Compound & System & Functional & Remark & Result \\
\hline
pair of neutral B and Sn atoms in vacuum & lowest-lying state found, measured from the free-atom dissociation limit & scalar-relativistic Hartree-Fock & not checked against measurements & interaction potential at an internuclear distance of 0.4 Å 997.3 eV; interaction potential at an internuclear distance of 0.45 Å 740.6 eV; interaction potential at an internuclear distance of 0.5 Å 560.7 eV; interaction potential at an internuclear distance of 0.6 Å 323.9 eV; interaction potential at an internuclear distance of 0.7 Å 191.0 eV; interaction potential at an internuclear distance of 0.8 Å 117.1 eV \\
cyclo[CCCH2CHCCHCHCH2]* + O* → cyclo[CCCH2CHCCCHCH2]* + OH* on Rh(211) & - & RPBE//rev-vdW-DF2 & - & activation barrier from reactants adsorbed at infinite separation 1.28 eV \\
gas-phase reaction between TiBr4 and SiH2 yielding the insertion product Ti(SiH2Br)Br3 & - & ωB97M-V//ωB97X-D3(BJ) & this method missed its lab check on transition metals' reaction enthalpies & ΔH_rxn at 298 K -164.9 kJ/mol; Gibbs free energy of reaction at 100 °C and 1 bar -113.0 kJ/mol; Gibbs free energy of reaction at 200 °C and 1 bar -98.1 kJ/mol; Gibbs free energy of reaction at 300 °C and 1 bar -83.1 kJ/mol; Gibbs free energy of reaction at 400 °C and 1 bar -68.2 kJ/mol \\
bare (001) surface of monoclinic HfO2 & surface Hf atom (bonded to 5 O, and to 2 F of the adsorbate; 1.2 Å below the adsorbate-free surface's top heavy atom) beside reacted WF6 (split into F5OW (with O from the slab, on Hf) and F (on Hf)), surface coverage 0.95 nm⁻² & r2SCAN ΔSCF on r2SCAN+rVV10 geometries & its lab check passed, but had no case like this; the surface is metastable, as it has a lower form; its calibration, in a metal, may not carry over; other products may be lower; less sure for a transition metal in a compound & Hf 4f7/2 XPS peak position on a binding-energy scale zeroed at the adsorbate-free surface's vacuum level and calibrated with one measured line 22.60 eV \\